compound; system; method; remark; E_int at R = 0.45 Å [eV]; E_int at R = 0.5 Å [eV]; E_int at R = 0.6 Å [eV]; E_int at R = 0.7 Å [eV]
an isolated pair of neutral O and Tc atoms; lowest electronic state found, relative to the separate atoms; scalar-relativistic r2SCAN; not checked against measurements; 938.0; 696.2; 385.4; 208.9